Simulation summary

With HSE06, we obtain for Dy3CrS6 (space group Pnnm) a volume of 20 Å³ per atom.
With r2SCAN, we obtain for MgTa3Ru4 (space group Pmmm) a volume of 15 Å³ per atom.